First-principles data

Crystal  System  Method  Remark  Result
bare Ru(0001) surface  inhibitor layer of 1,3-diisopropylimidazol-2-ylidene (bound by IiPr → C9H15N2* + ½ H2), 1.57 nm² cell  r²SCAN+rVV10  this method missed its lab check on layers' densities and losses  coverage-dependent reaction energy per added molecule (0 to 0.6 molecules per nm²) -2.81 eV; coverage-dependent reaction energy per added molecule (0.6 to 1.3 molecules per nm²) -2.41 eV; coverage-dependent reaction energy per added molecule (1.3 to 1.9 molecules per nm²) -1.43 eV
SiO₂(0001) (α-quartz, 9.7 geminal SiOH/nm²)  ordered monolayer of the aminosilane C8H21NSi (O-H* + R-SiMe2(NMe2) → O-SiMe2R* + HNMe2, R = butyl)  optB88-vdW on rev-vdW-DF2 geometries  not checked against measurements; a small difference, which magnifies errors  differential reaction energy per molecule from 1.95 to 2.44 molecules/nm² (negative = favorable) -1.0 eV; differential reaction energy per molecule from 2.44 to 3.25 molecules/nm² (negative = favorable) 0.3 eV
a-TiO₂ with a surface OH coverage of 4.1 per nm²  inhibitor layer of aniline (bound by aniline + OH* → C6H6N* + H2O), 1.46 nm² cell  rev-vdW-DF2//r²SCAN+rVV10  r2SCAN+rVV10 missed its lab check on layers' densities and losses; one patch of a glass that a learned potential made; the full layer is unfavourable at 200 °C and 100 Pa  coverage-dependent reaction energy per added molecule (2 to 2.7 molecules per nm²) 0.49 eV; coverage-dependent reaction energy per added molecule (2.7 to 3.4 molecules per nm²) 0.58 eV
TiN(100) (clean surface)  inhibitor layer of butylsilane (bound by SiH3(nBu) → SiC4H11* + ½ H2), 1.78 nm² cell  RPBE//r²SCAN+rVV10  r2SCAN+rVV10 missed its lab check on layers' densities and losses; its electronic state is in doubt; the full layer is unfavourable at 200 °C and 100 Pa  coverage-dependent reaction energy per added molecule (5 to 5.6 molecules per nm²) 2.08 eV; coverage-dependent reaction energy per added molecule (5.6 to 6.2 molecules per nm²) 6.13 eV
bare W(110) surface  inhibitor layer of N,N-dimethylaniline (bound by PhNMe2 → C8H10N* + ½ H2), 1.48 nm² cell  optB88-vdW//r²SCAN+rVV10  r2SCAN+rVV10 missed its lab check on layers' densities and losses  coverage-dependent reaction energy per added molecule (0 to 0.7 molecules per nm²) -2.69 eV; coverage-dependent reaction energy per added molecule (0.7 to 1.3 molecules per nm²) -2.53 eV; coverage-dependent reaction energy per added molecule (1.3 to 2 molecules per nm²) -1.96 eV
clean (0001) facet of α-phase Al₂O₃  ordered monolayer of the alcohol C12H26O (R-OH → RO* + H*, R = dodecyl, H* on a surface anion)  rev-vdW-DF2  not checked against measurements; a small difference, which magnifies errors  differential reaction energy per molecule from 2.56 to 3.41 molecules/nm² (negative = favorable) -2.7 eV; differential reaction energy per molecule from 3.41 to 5.11 molecules/nm² (negative = favorable) -2.3 eV
pristine Cu(111)  ordered monolayer of the carboxylic acid C12H24O2 (R-COOH → RCOO* + ½ H2, R = undecyl)  rev-vdW-DF2  not checked against measurements; a small difference, which magnifies errors  differential reaction energy per molecule from 3.64 to 4.55 molecules/nm² (negative = favorable) -1.6 eV; differential reaction energy per molecule from 4.55 to 5.21 molecules/nm² (negative = favorable) -1.4 eV
pristine Mo(110)  ordered monolayer of the thiol C12H10S (R-SH → RS* + ½ H2, R = biphenyl-4-yl)  r²SCAN+rVV10 on rev-vdW-DF2 geometries  not checked against measurements; a small difference, which magnifies errors  differential reaction energy per molecule from 3.58 to 4.09 molecules/nm² (negative = favorable) -2.7 eV; differential reaction energy per molecule from 4.09 to 4.77 molecules/nm² (negative = favorable) -3.8 eV
a-HfO₂ with a surface OH coverage of 6.7 per nm²  inhibitor layer of pinacolborane (bound by HBpin + H* → BC6H12O2* + H2), 1.19 nm² cell  r²SCAN+rVV10  this method missed its lab check on layers' densities and losses; one patch of a glass that a learned potential made; sensitive to the site; the full layer is bonded otherwise than a lone molecule  coverage-dependent reaction energy per added molecule (2.5 to 3.3 molecules per nm²) -1.04 eV; coverage-dependent reaction energy per added molecule (3.3 to 4.2 molecules per nm²) 1.15 eV
bare Cu2O(111)  ordered monolayer of the phosphonic acid C11H25O4P (R-PO(OH)2 → RPO3H* + H*, R = 11-hydroxyundecyl, H* on a surface anion)  BEEF-vdW on rev-vdW-DF2 geometries  not checked against measurements; a non-stoichiometric surface may be more stable; a small difference, which magnifies errors; at one density or more, not every molecule is bonded to the surface; at one density or more, protons moved, so the layer isn't quite the equation's product; at one density or more, includes a rearrangement of the surface  differential reaction energy per molecule from 3.23 to 4.84 molecules/nm² (negative = favorable) -1.4 eV
bare Co(0001) surface  inhibitor layer of butanethiol (bound by BuSH → C4H9S* + ½ H2), 1.47 nm² cell  optB88-vdW//r²SCAN+rVV10  r2SCAN+rVV10 missed its lab check on layers' densities and losses  coverage-dependent reaction energy per added molecule (4.1 to 4.8 molecules per nm²) -2.15 eV; coverage-dependent reaction energy per added molecule (4.8 to 5.4 molecules per nm²) -1.69 eV; coverage-dependent reaction energy per added molecule (5.4 to 6.1 molecules per nm²) -1.71 eV; coverage-dependent reaction energy per added molecule (6.1 to 6.8 molecules per nm²) 1.33 eV